Calculated properties

Q: What does PBEsol give for a neutral Pd vacancy defect (site 2 of 3) in Pd$_3$NiSi$_4$ (Pm) (32-atom supercell, elemental reference states)?
A: The E$_f$ is 2.43 eV.

Task: estimate the MACE-MPA-0 (machine-learned potential) result for a neutral Ba vacancy defect (next to 3 Au) in Ba$_8$Au$_5$Ag (I-4) (28-atom supercell, elemental reference states).
Answer: E$_f$ 1.13 eV

Task: estimate the r2SCAN+D4 result for neutral As on the Sb site (site 3 of 5) in In$_7$As$_2$Sb$_5$ (P1) (42-atom supercell, elemental reference states) (remark: doubtful: it includes the strain energy of another functional's geometry).
Answer: E$_f$ -0.20 eV

Q: What does r2SCAN give for a neutral Pt vacancy defect (site 2 of 2) in Ru$_5$Pt$_3$ (Cmm2) (32-atom host supercell, Ru-rich regime)?
A: The E$_f$ is 1.71 eV.